With EAM (force field), we obtain for AgNiPt₂Ti₈ (P2/m, monoclinic) a Hill-averaged shear modulus G_H of 34.96 GPa, an E_VRH of 95.68 GPa, an isotropic Poisson ratio (VRH) of 0.368, a longitudinal sound velocity v_l (polycrystalline) of 4.622 km/s, a shear sound speed (polycrystalline) of 2.110 km/s and a Θ_D (elastic) of 277.8 K.
Calculations on ordered Sc₀.₂₅Ga₀.₅Al₀.₂₅N (Pm, monoclinic) (under an applied pressure of 4 GPa) with PBEsol (remark: doubtful) yield a hole effective mass (harmonic mean over directions) of 1.146 m_e.
Calculations on Cu₂Ga₄In (C2/m, monoclinic) (under biaxial strain of +1.5% in the (100) plane) with PBEsol yield a calculated electronic band gap of 0.0 eV.
Calculations on CdS₄TiTl₂ (I4̄2m, tetragonal) with TM yield an E_form of -0.8 eV/atom.
With PET-MAD-S 1.6+D3(BJ) (machine-learned potential), we obtain for HLi₂PS₄ (P1, triclinic) (uniaxial [100] strain of -1%) a strain energy of 0.137 meV/atom and a uniaxial stress (tension positive) of -0.221 GPa.
With HSE06, we obtain for Ga₅PRu₆ (Immm, orthorhombic) an E_form of -0.5 eV/atom.
Calculations on CaInAlSe4 (I-4) with PBEsol yield a conduction-band effective mass of 0.25 m_e.
Calculations on CdPb₄S₃Se₂ (I4/mmm, tetragonal) with PBEsol yield a conduction-band effective mass of 0.27 m_e.
Calculations on AgCuF₆ (P312, trigonal) (applied [11̄00]–[0001] shear of +2.4%) with PBEsol yield a strain energy of 0.999 meV/atom and a tangential stress of 1.085 GPa.
With LDA, we obtain for HfZrTa2NbC5 (Imm2) (-3% biaxial strain in the (001) plane) a DOS near E_F (about ±0.2 eV) of 0.313 states/eV per atom.
With N12, we obtain for BrF₂I₃Rb₂ (I4mm, tetragonal) a conduction-band effective mass of 0.42 m_e.
With rVV10, we obtain for C₈H₂₈F₆N₂O₄V₂ (P1̄, triclinic) (under an applied pressure of 2 GPa) a calculated electronic band gap of 1.5 eV.
With PBEsol, we obtain for Ag₃CoNi₄ (Cmm2, orthorhombic) (in the unit cell of CoNi₄Cu₃) a total magnetic moment per atom of 0.4 μB/atom.
Calculations on 1T-platinum(IV) sulfide (applied [11̄00]–[0001] shear of +1.12%) with r2SCAN+D3(BJ) yield a strain energy of 0.187 meV/atom and a tangential stress of 0.285 GPa.
Calculations on N₄Ti₃V₂ (C2/m, monoclinic) (under an applied pressure of 16 GPa) with r2SCAN+rVV10 yield a DOS near E_F (about ±0.2 eV) of 0.247 states/eV per atom.
With PBEsol, we obtain for BiCaO₆P (P312, trigonal) (remark: doubtful) a hole effective mass (harmonic mean over directions) of 3.890 m_e.
Calculations on In2GaPBi2 (I-4m2) with HSE06 yield a calculated electronic band gap of 0.0 eV.
Calculations on PtRu₃ (Imm2, orthorhombic) (applied [100]–[010] shear of +4.5%) with HSE06 yield a DOS near E_F (about ±0.2 eV) of 0.773 states/eV per atom, a mean Fermi speed of 5.010 10⁵ m/s, a strain energy of 10.28 meV/atom and a tangential stress of 5.339 GPa.
Calculations on Fe₂MgMnN (P4/mmm, tetragonal) (under biaxial strain of +1% in the (001) plane) with PBEsol yield a V/N of 11 A^3/atom.
With PET-OMat-S (machine-learned potential), we obtain for IrRhRu₄Si₂ (P4̄m2, tetragonal) a V/N of 14 A^3/atom.
With r2SCAN, we obtain for InGa2AlSb4 (Ama2) a median of the energy distribution of optical transitions of 3.355 eV and a total energy with respect to the I4̄-ordered phase of 9.283 meV/atom.
With PBEsol, we obtain for LuRh₂ScTe₂ (P4̄m2, tetragonal) (remark: doubtful: the gap is so narrow that the bands may be crossed or inverted) a calculated minimum direct energy gap of 0.067 eV.
With r2SCAN, we obtain for cubic calcium metasilicate perovskite (Pm3̄m, cubic) a hole effective mass (harmonic mean over directions) of 0.884 m_e.
Calculations on C₃H₅NS₂ (P1̄, triclinic) (under an applied pressure of 4.5 GPa) with HSE06+D3 yield a d_max from S to its first coordination shell of 1.794 Å and a (V − V_0)/V_0 of -19.53 %.